Computed values

SrMg2PAs (space group P3m1); r²SCAN; directionally averaged hole effective mass (harmonic mean) 0.339 m0
Li2Ca4PNSe2 (space group I4/mmm); GGA-PBEsol; directionally averaged hole effective mass (harmonic mean) 0.357 m0; maximum zone-centre vibrational frequency of the computational cell 708.2 cm^-1
ordered MgS0.25Te0.75 (space group R3m); DFT-LDA; directionally averaged hole effective mass (harmonic mean) 0.441 m0
LiBrF2 (space group R-3m); r²SCAN (remark: doubtful); directionally averaged hole effective mass (harmonic mean) 0.935 m0
In2ZrBr6 (space group P-3m1); DFT-LDA; directionally averaged hole effective mass (harmonic mean) 0.702 m0
MgCdZnO3 (space group P63mc); GGA-PBEsol; directionally averaged hole effective mass (harmonic mean) 0.721 m0; Voigt–Reuss–Hill shear modulus 32.38 GPa; modulus of elasticity (Hill average) 88.97 GPa; elastic stiffness coefficient c11 156.5 GPa; elastic stiffness coefficient c12 92.62 GPa
AlGeO3 (space group P-31m); DFT-LDA; directionally averaged hole effective mass (harmonic mean) 0.704 m0
ZnIn3AsTe4 (space group P1); r²SCAN; directionally averaged hole effective mass (harmonic mean) 0.231 m0
CsLiCd3O4 (space group Cm); DFT-LDA; directionally averaged hole effective mass (harmonic mean) 0.872 m0
SrThBr6 (space group C2/m); rVV10; directionally averaged hole effective mass (harmonic mean) 1.701 m0; Voigt–Reuss–Hill shear modulus 7.30 GPa; modulus of elasticity (Hill average) 19.23 GPa; ν (Hill average) 0.317
Ca2GeTe2F2 (space group P-4m2); GGA-PBEsol; directionally averaged hole effective mass (harmonic mean) 0.547 m0
ScZnAsO (space group P4/nmm); MN12-L; directionally averaged hole effective mass (harmonic mean) 0.394 m0
Li2Ba2BiAs (space group P-6m2); GGA-PBEsol; directionally averaged hole effective mass (harmonic mean) 0.225 m0; Voigt–Reuss–Hill shear modulus 25.03 GPa; modulus of elasticity (Hill average) 60.25 GPa; elastic stiffness coefficient c11 72.20 GPa; elastic stiffness coefficient c12 16.31 GPa
Be4MgSe4Te (space group Imm2); mBEEF; directionally averaged hole effective mass (harmonic mean) 0.499 m0
CsScMnCl6 (space group P312); GGA-PBEsol (remark: doubtful); directionally averaged hole effective mass (harmonic mean) 5.016 m0
ordered Cd0.25Hg0.75S0.75Te0.25 (space group R3m); HSE; directionally averaged hole effective mass (harmonic mean) 0.136 m0
Sn2ClF5 (space group I4mm); DFT-LDA; directionally averaged hole effective mass (harmonic mean) 0.916 m0
CaPb2Te3 (space group Immm); HLE17; directionally averaged hole effective mass (harmonic mean) 0.226 m0
ordered Ga0.2Al0.8P0.8As0.2 (space group R3m); r²SCAN; directionally averaged hole effective mass (harmonic mean) 0.354 m0
Li7O2I3 (space group I4/mmm); GGA-PBEsol; directionally averaged hole effective mass (harmonic mean) 2.147 m0; Voigt–Reuss–Hill shear modulus 20.27 GPa; modulus of elasticity (Hill average) 49.09 GPa; elastic stiffness coefficient c11 66.17 GPa; elastic stiffness coefficient c12 23.21 GPa
GaPOS3 (space group P1); vdW-DF (remark: doubtful); directionally averaged hole effective mass (harmonic mean) 1.205 m0
KTlSr2Br6 (space group R3); r2SCAN+rVV10; directionally averaged hole effective mass (harmonic mean) 7.475 m0
Na3InI2Cl4 (space group P-1); r2SCAN+D3(BJ)-ATM (remark: doubtful); directionally averaged hole effective mass (harmonic mean) 3.748 m0
CaLa2SnO6 (space group R3); r²SCAN; directionally averaged hole effective mass (harmonic mean) 1.433 m0